Simulation summary

[r2SCAN-D4/SMD//B3LYP-D4] Si–Si bond scission by HF2⁻ in water for the silicon model cluster Si(SiH3)F2–SiH3, etchant at 1 mol/L, no additional explicit waters, associative path (remark: this method missed its lab check; with so few waters the barrier may be far off): Gibbs energy barrier at 25 °C (largest rise from the reactants or any minimum reached first) = 54.3 kJ/mol, log10 of the Eyring rate per bond in s⁻¹ (25 °C, 1 mol/L of etchant) = 3.3
[LC-ωPBE-D3(BJ)/SMD//B3LYP-D4] aqueous oxidation of the Si-Si bond of Si(OH)3-SiH2CH3 (a cluster model of carbon-doped silicon) by H2O2, alternative path (not the lowest found) via multi-step oxidation, 3 extra explicit waters, 1 M etchant (remark: this method missed its lab check): Gibbs energy barrier at 25 °C (largest rise from the reactants or any minimum reached first) = 128.9 kJ/mol
[ωB97M-V/C-PCM//B3LYP-D4] aqueous-phase scission of the yttrium–oxygen bond in Y(OH)2(H2O)-OY(OH)2(H2O) (a molecular model for Y2O3) by HF, explicit solvation by 3 further H2O, 1 mol dm⁻³ etchant, mechanism in which the metal first coordinates the new ligand (remark: this method missed its lab check; the metal has fewer neighbors than in many solids, so may react far more easily than its film; the metal may hold too few waters; ωB97M-V's barriers on metals are below measured ones; forms with a further bridge, which can be much lower, were left out): Gibbs energy barrier at 25 °C (largest rise from the reactants or any minimum reached first) = 59.8 kJ/mol, log10 of the Eyring rate per bond in s⁻¹ (25 °C, 1 mol/L of etchant) = 2.3
[LC-ωPBE-D3(BJ)/SMD//B3LYP-D4] hydrolytic cleavage of the Si-C linkage of SiF3-CH2F by H3O⁺(aq) (cluster model, low-k film as deposited or plasma-treated), 3 extra explicit H2O, [etchant] = 1 M, associative pathway (remark: this method missed its lab check; probably too high, as the hydronium must stay beside the bond): Gibbs energy barrier at 25 °C (largest rise from the reactants or any minimum reached first) = 169.4 kJ/mol, log10 of the Eyring rate per bond in s⁻¹ (25 °C, 1 mol/L of etchant) = -16.9
[LC-ωPBE-D3(BJ)/SMD//B3LYP-D4] aqueous-phase scission of the tungsten–oxygen bond in WO2(OH)-OWO2OH (a molecular model for WO3) by HF, explicit solvation by 4 further H2O, 1 mol dm⁻³ etchant, mechanism in which the metal first coordinates the new ligand (remark: this method missed its lab check; the metal has fewer neighbors than in many solids, so may react far more easily than its film; the metal may hold too few waters; ωB97M-V's barriers on metals are below measured ones; forms with a further bridge, which can be much lower, were left out): Gibbs energy barrier at 25 °C (largest rise from the reactants or any minimum reached first) = 55.2 kJ/mol, log10 of the Eyring rate per bond in s⁻¹ (25 °C, 1 mol/L of etchant) = 3.1
[r2SCAN-D4/SMD//B3LYP-D4] the aqueous cleavage of the Si-F bond of Si(OH)3-F by water, 4 further explicit waters, in pure water, associative path (remark: this method missed its lab check): Gibbs energy barrier at 25 °C (largest rise from the reactants or any minimum reached first) = 60.8 kJ/mol, log10 of the Eyring rate per bond in s⁻¹ (25 °C, in pure water) = 2.1
[LC-ωPBE-D3(BJ)/SMD//B3LYP-D4] aqueous cleavage of the Si-O bond of Si(CH2NH2)(OH)2-OSiH3 (a cluster model of a low-k film or a silane's monolayer) by F⁻, 3 additional explicit waters, etchant concentration 1 mol/L, associative mechanism, alternative to the lowest-energy path located (remark: this method missed its lab check): Gibbs energy barrier at 25 °C (largest rise from the reactants or any minimum reached first) = 66.0 kJ/mol
[LC-ωPBE-D3(BJ)/SMD//B3LYP-D4] Sn(OH)3-OIn(OH)2(H2O) cluster (model of an In-, Ga-, Zn- or Sn-based oxide such as IGZO or ITO) undergoing Sn-O bond cleavage by HCl in aqueous solution, pathway with the new ligand coordinating to the metal first, 3 additional explicit waters, preformed etchant complex at 1 mol/L (remark: this method missed its lab check; the metal has fewer neighbors than in many solids, so may react far more easily than its film; the metal may hold too few waters; ωB97M-V's barriers on metals are below measured ones; forms with a further bridge, which can be much lower, were left out): Gibbs energy barrier at 25 °C (largest rise from the reactants or any minimum reached first) = 51.1 kJ/mol, log10 of the Eyring rate per bond in s⁻¹ (25 °C, 1 mol/L of preassociated etchant) = 3.8